Calculated properties

formula  case  functional  remark  core-level Co 2p3/2 binding energy (from the Fermi level, calibrated to one measured line) [eV]
bare Co(0001)  surface Co atom (bonded to 9 Co, and to Co of the adsorbate; level with the adsorbate-free surface's top heavy atom; one of 3 alike) beside the adsorbed product of the step Co(C5H5)(CO)* → Co(C5H5)* + CO* (earlier: CoCp(CO)2 dissociates at its bond to CO), coverage 1.19 per nm²  r2SCAN ΔSCF on r2SCAN+rVV10 geometries  its lab check passed, but had no case like this; its calibration, in a metal, may not carry over; the product may have lower forms; about the mean of a spin-split line  778.57